DFT results

crystal	case	functional	remark	¹⁷O C_Q [MHz]
amorphous InGaZnO4	O atom (bonded to 3 In; 3.67 Å from the defect) at interstitial H (charge +1; as a hydroxyl; nearest metals In at 2.3 Å, Ga at 2.4 Å, In at 2.5 Å, Ga at 2.6 Å and Ga at 2.9 Å)	LAK on r2SCAN geometries	such values missed their lab check; a learned potential made the glass	4.40